Q: What does HSE06 give for trigonal AlIn2N2P [P3m1] (+2.25% shear strain between [11-20] and [1-100])?
A: The electronic density of states near the Fermi level (within about 0.2 eV) is 0.058 states/eV per atom.

Q: What does SOGGA give for tetragonal Ta2Cd [I4/mmm]?
A: The electronic density of states near the Fermi level (within about 0.2 eV) is 1.091 states/eV per atom, the mean magnitude of the group velocity on the Fermi surface is 3.183 10⁵ m/s, the second-order elastic constant C11 is 191.0 GPa, the second-order elastic constant C12 is 204.1 GPa, the second-order elastic constant C13 is 121.4 GPa and the second-order elastic constant C33 is 192.1 GPa.

Task: estimate the HSE06 result for rhombohedral Ti2Te3 [R-3].
Answer: electronic density of states near the Fermi level (within about 0.2 eV) 0.445 states/eV per atom

Task: estimate the r²SCAN result for hexagonal PdZn2Al [P63/mmc].
Answer: electronic density of states near the Fermi level (within about 0.2 eV) 0.217 states/eV per atom

Q: What does r²SCAN give for hexagonal K2AgAuTe2 [P-6m2]?
A: The electronic density of states near the Fermi level (within about 0.2 eV) is 0.028 states/eV per atom, the polycrystalline shear modulus in the Voigt-Reuss-Hill approximation is 15.73 GPa, the Young's modulus (Voigt–Reuss–Hill average) is 39.99 GPa, the second-order elastic constant C11 is 81.13 GPa, the second-order elastic constant C12 is 42.01 GPa and the second-order elastic constant C13 is 10.87 GPa.

Task: estimate the PBEsol result for tetragonal FeCu3 [I4/mmm] (on the lattice of FeIr3).
Answer: electronic density of states near the Fermi level (within about 0.2 eV) 0.886 states/eV per atom, mean magnitude of the group velocity on the Fermi surface 3.023 10⁵ m/s, spin polarization near E_F -64.15 %, polycrystalline shear modulus in the Voigt-Reuss-Hill approximation 33.32 GPa, Young's modulus (Voigt–Reuss–Hill average) 86.13 GPa and second-order elastic constant C11 95.96 GPa

Q: What does LDA give for orthorhombic AuTl [Pnma]?
A: The electronic density of states near the Fermi level (within about 0.2 eV) is 0.326 states/eV per atom.

Task: estimate the PBEsol result for BiInSb2Te6 [Imm2].
Answer: electronic density of states near the Fermi level (within about 0.2 eV) 0.461 states/eV per atom

Q: What does LAK give for tetragonal CaPt2GaPb [P4/nmm] (-2.4% biaxial strain in the (001) plane)?
A: The electronic density of states near the Fermi level (within about 0.2 eV) is 0.437 states/eV per atom.

Task: estimate the HSE06 result for trigonal NbMoMgC [P-3m1] (on the lattice of NbMoInC).
Answer: electronic density of states near the Fermi level (within about 0.2 eV) 0.492 states/eV per atom

Task: estimate the MS0 result for trigonal LaTiAl2O6 [P-3m1].
Answer: electronic density of states near the Fermi level (within about 0.2 eV) 0.321 states/eV per atom, spin polarization near E_F 100 % and maximum site-projected spin moment 0.921 μB

Q: What does r²SCAN+SOC give for tetragonal CaPt2Au4 [I4/mmm] (-2.4% uniaxial strain along [110])?
A: The electronic density of states near the Fermi level (within about 0.2 eV) is 0.392 states/eV per atom.